Computed values

ZnMg₂Li₉O₃ in P3̄m1 by PBEsol (remark: without LO-TO splitting) -> highest zone-center phonon frequency 458 cm-1
Hg₃STe₂ in P3m1 by r2SCAN (remark: without LO-TO splitting) -> highest zone-center phonon frequency 248 cm-1
TiTa₃C₂Ge₂ in P3m1 by PET-MAD-S 1.6 (machine-learned potential) (remark: without LO-TO splitting) -> highest zone-center phonon frequency 575 cm-1
AlRu₆Ni in P4/mmm by PBEsol (remark: without LO-TO splitting) -> highest zone-center phonon frequency 319 cm-1
V15Ta in Cmmm by PET-OMat-S (machine-learned potential) (remark: without LO-TO splitting) -> highest zone-center phonon frequency 262 cm-1
Ga₂Rh in P4/mmm by MACE-MPA-0 (machine-learned potential) (remark: without LO-TO splitting) -> highest zone-center phonon frequency 233 cm-1
Al₃In₃As₂Sb₄ in P3m1 by SG4 (remark: without LO-TO splitting) -> highest zone-center phonon frequency 348 cm-1
Al₂PdRhFe₂Hf₂ in P4̄m2 by PET-OMat-S (machine-learned potential) (remark: without LO-TO splitting) -> highest zone-center phonon frequency 314 cm-1
Li₂BeGeSe₄ in Ama2 by MACE-MPA-0 (machine-learned potential) (remark: doubtful: it relaxed to a cell whose proportions differ from the given one's by over 8%; without LO-TO splitting) -> highest zone-center phonon frequency 598 cm-1
ZrHf₂GeSe₈ in Cmmm by SevenNet-l3i5 (machine-learned potential) (remark: without LO-TO splitting) -> highest zone-center phonon frequency 228 cm-1
Sc8AsP3S4 in R-3m by PET-OMAD-S (machine-learned potential) (remark: without LO-TO splitting) -> highest zone-center phonon frequency 360 cm-1
Zr₂LaKO₆ in P4/mmm by PBEsol (remark: without LO-TO splitting) -> highest zone-center phonon frequency 757 cm-1